{"formula": "rhombohedral ScAlF6", "sg": "R-3", "xc": "r2SCAN meta-GGA", "hole mass (in the ab plane) [m_e]": 6.9, "hole mass (along c) [m_e]": 5.9}
{"formula": "monoclinic CsMgSbS3", "sg": "P21/m", "xc": "r2SCAN+rVV10", "hole mass (along b) [m_e]": 0.87, "hole mass (at 18° from the normal to the bc plane) [m_e]": 3.6, "hole mass (at 18° from c) [m_e]": 9.8}
{"formula": "trigonal Rb2(O2)Br2", "sg": "P-3m1", "xc": "r2SCAN+rVV10", "hole mass (in the ab plane) [m_e]": 7.4, "hole mass (along c) [m_e]": 1.4}
{"formula": "trigonal PtRhSbO6", "sg": "P-31c", "xc": "r2SCAN meta-GGA", "hole mass (in the ab plane) [m_e]": 2.3, "hole mass (along c) [m_e]": 2.5}
{"formula": "rhombohedral UHSe2", "sg": "R3m", "xc": "r2SCAN+rVV10", "hole mass (in the ab plane) [m_e]": 4.1}
{"formula": "tetragonal BaPt2S3", "sg": "P41212", "xc": "r2SCAN meta-GGA", "hole mass (in the ab plane) [m_e]": 1.2, "hole mass (along c) [m_e]": 1.7}
{"formula": "triclinic C18H33N3O5", "sg": "P1", "xc": "r2SCAN+rVV10", "hole mass (at 6° from a) [m_e]": 3.7, "hole mass (at 8° from the normal to the ac plane) [m_e]": 34}
{"formula": "monoclinic C11H13N5", "sg": "C2/c", "xc": "r2SCAN+rVV10", "hole mass (at 3° from [10−1]) [m_e]": 2.3, "hole mass (at 23° from the normal to the bc plane) [m_e]": 4.7, "hole mass (along b) [m_e]": 5.8}
{"formula": "monoclinic Sn4GeS6", "sg": "Cc", "xc": "r2SCAN+rVV10", "hole mass (along a) [m_e]": 0.83, "hole mass (along b) [m_e]": 4.5, "hole mass (normal to the ab plane) [m_e]": 5.0}
{"formula": "monoclinic RaGdF5", "sg": "C2/c", "xc": "r2SCAN meta-GGA", "hole mass (at 7° from [10−1]) [m_e]": 8.4, "hole mass (at 9° from [101]) [m_e]": 18}
{"formula": "orthorhombic Ba3InBi3", "sg": "Cmce", "xc": "r2SCAN+rVV10", "hole mass (along c) [m_e]": 0.21, "hole mass (along b) [m_e]": 0.69, "hole mass (along a) [m_e]": 0.98}
{"formula": "rhombohedral Rb4PtP2", "sg": "R-3m", "xc": "r2SCAN+rVV10", "hole mass (in the ab plane) [m_e]": 3.7, "hole mass (along c) [m_e]": 10}
{"formula": "orthorhombic Y3AlTe6", "sg": "Cmc21", "xc": "r2SCAN+rVV10", "hole mass (along a) [m_e]": 0.23, "hole mass (along c) [m_e]": 0.98, "hole mass (along b) [m_e]": 9.4}
{"formula": "triclinic C12H12Br2N2Zn", "sg": "P-1", "xc": "r2SCAN+rVV10", "hole mass (at 8° from [101]) [m_e]": 11, "hole mass (at 10° from b) [m_e]": 35}
{"formula": "orthorhombic LiGeNbO5", "sg": "Pnma", "xc": "r2SCAN meta-GGA", "hole mass (along b) [m_e]": 2.4, "hole mass (along a) [m_e]": 3.2, "hole mass (along c) [m_e]": 4.1}
{"formula": "monoclinic Pm2Cl3", "sg": "C2/m", "xc": "r2SCAN+rVV10", "hole mass (at 6° from a) [m_e]": 2.1, "hole mass (along b) [m_e]": 2.1, "hole mass (at 6° from the normal to the ab plane) [m_e]": 11}
{"formula": "monoclinic K3FeS3", "sg": "P21/c", "xc": "r2SCAN+rVV10", "hole mass (at 5° from the normal to the bc plane) [m_e]": 13, "hole mass (along b) [m_e]": 19, "hole mass (at 5° from c) [m_e]": 47}
{"formula": "monoclinic Sr3SbAs", "sg": "P21/c", "xc": "r2SCAN+rVV10", "hole mass (along b) [m_e]": 0.74, "hole mass (at 4° from c) [m_e]": 2.7, "hole mass (at 4° from the normal to the bc plane) [m_e]": 8.7}
{"formula": "monoclinic CsFeZrSe3", "sg": "P21/m", "xc": "r2SCAN+rVV10", "hole mass (along b) [m_e]": 4.7, "hole mass (at 3° from a) [m_e]": 8.4}
{"formula": "monoclinic Cu2C5NH4SCl", "sg": "Pc", "xc": "r2SCAN meta-GGA", "hole mass (at 6° from a) [m_e]": 0.53, "hole mass (at 6° from the normal to the ab plane) [m_e]": 3.5, "hole mass (along b) [m_e]": 20}
{"formula": "monoclinic La8Cu7O19", "sg": "C2/c", "xc": "r2SCAN meta-GGA", "hole mass (along b) [m_e]": 2.1, "hole mass (along a) [m_e]": 2.9}
{"formula": "monoclinic Sr3Cr2O8", "sg": "C2", "xc": "r2SCAN+U", "hole mass (at 3° from a) [m_e]": 2.8, "hole mass (along b) [m_e]": 5.7, "hole mass (at 3° from the normal to the ab plane) [m_e]": 14}
{"formula": "monoclinic BiGaCr2S6", "sg": "P21/m", "xc": "r2SCAN meta-GGA", "hole mass (at 10° from a) [m_e]": 1.3, "hole mass (along b) [m_e]": 1.5, "hole mass (at 10° from the normal to the ab plane) [m_e]": 4.7}
{"formula": "triclinic C20H24N2O6", "sg": "P-1", "xc": "r2SCAN+rVV10", "hole mass (at 9° from [1−10]) [m_e]": 0.98, "hole mass (at 9° from [110]) [m_e]": 7.8}